Crystal	Space group	Case	Theory	Remark	Result	observed
natroxalate (NaCO₂)	-	-	rev-vdW-DF2	doubtful	harmonic mean of the directional hole effective masses 5.366 mₑ	-
La3TaO7	C2221	-	PBEsol	-	harmonic mean of the directional hole effective masses 1.832 mₑ	-
orthorhombic calcium carbonate (CaCO₃)	Pnma	with the lattice vectors of PbCO₃	PBEsol	doubtful	harmonic mean of the directional hole effective masses 2.805 mₑ	-
monoclinic MgZn₃Se₂Te₂	Pm	-	r2SCAN	doubtful	harmonic mean of the directional hole effective masses 0.524 mₑ	-
tetragonal CsKSn₂Br₆	P4/mmm	-	PBEsol	doubtful: the gap is so narrow that the bands may be inverted	harmonic mean of the directional hole effective masses 0.028 mₑ	-
tetragonal PbSrTi₂O₆	P4mm	-	WC	-	harmonic mean of the directional hole effective masses 1.488 mₑ	-
orthorhombic RuOS	Pmn2₁	-	PBE	doubtful	harmonic mean of the directional hole effective masses 2.334 mₑ	-
4H-carborundum	P6₃mc	-3.6% isotropic strain within the (0001) plane	PBEsol	-	harmonic mean of the directional hole effective masses 0.752 mₑ; strain energy per atom 52.54 meV/atom; mean in-plane stress (negative in compression) -24.42 GPa	unstrained SiC (4H, P63mc): hole mass 1 m_e (300 K)
rhombohedral Ga₅Al₃P₄As₄	R3m	+2% isotropic strain within the (101̄0) plane	PBEsol	-	harmonic mean of the directional hole effective masses 0.178 mₑ; strain energy per atom 8.049 meV/atom; mean in-plane stress (negative in compression) 3.018 GPa	-
LiAgTaNbO6	R3	on the lattice of NaLiTaNbO6	PW91	doubtful	harmonic mean of the directional hole effective masses 1.948 mₑ	-
rhombohedral LuIn₂GaO₆	R3	-	vdW-DF2	doubtful	harmonic mean of the directional hole effective masses 2.432 mₑ	-
tetragonal beryllium selenide (BeSe)	P4₂/mnm	-	PBE	-	harmonic mean of the directional hole effective masses 0.508 mₑ	-